Simulation summary

DFT-PBEsol run on rutile TiO2 with 2 Ti replaced by Sc and 1 by Mo in a supercell of 8 formula units, stress-free Imm2 phase, lowest-energy configuration sampled, parent rutile axes ordered a ≤ b (remark: not checked against measurements; undoped rutile TiO2 comes out much too soft; includes local shifts around the defects) finished: mean polar displacement of Ti along a = 0.043 Å, mean polar displacement of Ti along b = 0.043 Å, mean polar displacement of Ti along c = 0.000 Å